Computed values

[r²SCAN] HfAu₄Hg in C2/m (remark: doubtful: it relaxed to a cell whose proportions differ from the given one's by over 8%): bulk modulus = 117 GPa
[HSE06] Cu5In in P-62m (remark: doubtful: it includes the strain energy of another functional's geometry): formation energy = -0.02 eV per atom
[GAM] Y₃RhNi in P2₁/m, (110) slab, 13.7-Å-thick slab: calculated band gap = 0.00 eV
[r2SCAN+D3(BJ)-ATM] MgLu₂TiO₆ in P2₁/c, Liᵢ× defect, 40-atom simulation cell, with respect to the elemental phases: formation energy = 1.20 eV
[HISS] MgLuAlO4 in R3m, (11-20) surface, 5.0 Å film: calculated band gap = 5.28 eV
[PBEsol] TiNi₄P₂ in P4₂/mnm, Te_P defect, 1-in-8 replacement: density of states within about 0.4 eV of the Fermi level = 0.753 states/eV per atom
[HSE06] BaAu₂Sn in P6₃/mmc, In_Sn defect, 1-in-8 replacement: substitution energy = -0.01 eV
[PBEsol] cubic perovskite SrFeO₃ in Pm3̄m: largest spin moment on one atom = 2.547 μB; vs experiment: ordered moment = 2.7 μB (perovskite, for Fe, 77 K, helical spin structure)
[HSE06+D3(BJ)] Ga₄Al₄Te₃Se₅ in P3m1, P_Se defect (site 2 of 5), 1-in-20 replacement (remark: doubtful): net spin moment of the cell = 1 μB, largest spin moment on one atom = 0.192 μB
[HSE06] Ta₃Mo, (001)-oriented film, slab thickness ca. 11 Å, Miller indices {332} in the underlying cubic lattice, Nb substitution at the outermost Ta positions: density of states within about 0.2 eV of the Fermi level = 0.685 states/eV per atom
[LDA] YRhAl5 in P4/mmm, neutral He interstitial, 56-atom cell (remark: doubtful): density of states within about 0.4 eV of the Fermi level = 0.250 states/eV per atom
[r²SCAN] MgLaAu₂Zn₂ in P3̄m1, (112̄0) slab, 6.7-Å-thick slab: mean distance to the nearest neighbour = 2.721 Å, distance between the film's outermost nuclei = 4.714 Å, shortest distance between two atoms = 2.547 Å
[SevenNet-0 (machine-learned potential)] Mn₃Al₃SiGe₂ in Fmm2: formation energy = -0.26 eV per atom
[PBEsol+DMFT] Hf₂NbVN₄ in Cm: largest lasting moment of a d shell in the paramagnet = 0.437 μB, largest instantaneous moment of a d shell = 1.770 μB, mass enhancement of the quasiparticles = 1.476
[PBEsol] ordered CaGa₁.₅Al₀.₅ in Cm: bulk modulus = 55 GPa
[vdW-DF3-opt1] SrRhPF in P4/nmm, Ga_Rh defect, 1-in-8 replacement (remark: doubtful: it includes the strain energy of another functional's geometry): substitution energy = 1.57 eV
[PBEsol] Ba₂V₂Ni₂AsP₃ in C2: formation energy = -0.89 eV per atom
[PET-OMAD-S (machine-learned potential)] HfTi₅CuTe₂ in Amm2: transverse speed of sound in a polycrystal = 2.763 km/s, elastic Debye temperature = 352.1 K
[HSE06] In2AlAs2Sb in Cm: volume = 28.5 Å³ per atom
[r2SCAN+rVV10] Cs2BaCd2O4 in C2/m: calculated smallest direct gap = 1.910 eV
[PET-OMat-S (machine-learned potential)] MgScPd₄Sn₂ in R3̄m, (112̄0) slab, 6.8-Å-thick slab: surface energy = 0.92 J/m²
[r²SCAN] PtIn₅ in I4/mcm, V_In× defect (9-fold site), Pt-rich case, periodic cell with 24 atoms (remark: doubtful): formation energy = 0.20 eV
[PBEsol] Ba₃MgLa₃Se₈ in R3̄m, V_La× defect, 30-atom simulation cell, with respect to the elemental phases: formation energy = 5.09 eV
[PBEsol] CoCu2Al4 in Cm: lattice constant a = 8.827 Å, lattice constant b = 2.740 Å, lattice constant c = 7.658 Å, density = 5.282 g/cm³, mean distance to the nearest neighbour = 2.471 Å, β of the conventional cell = 93.89 °
[SOGGA] HfTaNi₆ in P6̄m2, Pt_Ni defect (site 1 of 2), 1-in-18 replacement: density of states within about 0.4 eV of the Fermi level = 0.451 states/eV per atom
[LDA] NbW₃Rh₄Ni₈ in I4/mmm (remark: doubtful: it includes the strain energy of another functional's geometry): formation energy = -0.12 eV per atom
[HSE06] CdHgTe2 in Pnma, (001) surface, 12.0 Å film: ionization energy = 5.10 eV
[HISS] In₂GaAlTe₄ in C2, (100) slab, 7.0-Å-thick slab: ionization energy = 5.74 eV
[PBEsol] Hf₂MoGa₅ in I4/mmm, V_Mo× defect, 32-atom simulation cell, with respect to the elemental phases: formation energy = 0.24 eV
[vdW-DF-cx] D022 VAl3 in I4/mmm, As substituting for V, 1 in 9: density of states within about 0.4 eV of the Fermi level = 0.366 states/eV per atom
[rVV10] orthorhombic CuGeO₃, Ni_Ge defect, 1-in-6 replacement (remark: not the ground state): substitution energy = 2.87 eV
[optPBE-vdW] Ti₅P₃ in P6₃/mcm, Ta_Ti defect (5-fold site), 1-in-20 replacement: density of states within about 0.4 eV of the Fermi level = 0.860 states/eV per atom